Simulation summary

DFT-r2SCAN predicts that the (001) tetragonal Nb2GeSiSb2 surface (P-4m2, no. 115) (Sb termination above Nb) has a directionally averaged tensile surface stress of 2.3 N/m.
DFT-r2SCAN predicts that a (110)-oriented surface of monoclinic lanthanum fluoride molybdate (LaMoO4F) (C2/m, no. 12) (F termination above O) has a directionally averaged tensile surface stress of 0.1 N/m.
DFT-r2SCAN predicts that the (001) monoclinic PdNi3Si4 surface (P21/m, no. 11) (Si termination above Ni) has a directionally averaged tensile surface stress of 0.6 N/m.
DFT-r2SCAN gives the (201) surface of Y3Au2 (P4/mbm) (ending in Au over Y) a directionally averaged tensile surface stress of 0.6 N/m.
DFT-r2SCAN predicts that the (111) tetragonal Hg2Pt surface (P4/mmm, no. 123) (Hg2Pt termination above Hg2Pt) has a directionally averaged tensile surface stress of 1.6 N/m.
r2SCAN+rVV10 predicts that the (100) surface of Zn2Sn2As3P (C2) (ending in half a plane of As over ZnSn) has a directionally averaged tensile surface stress of 1.1 N/m.
r2SCAN+rVV10 gives the (201) orthorhombic Y3LaAs4 surface (Cmmm, no. 65) (Y3LaAs4 termination above Y3LaAs4) a directionally averaged tensile surface stress of 1.3 N/m.
DFT-r2SCAN predicts that the (110) monoclinic Zr8C2N surface (C2/m, no. 12) (half a plane of N termination above Zr) has a directionally averaged tensile surface stress of 2.0 N/m.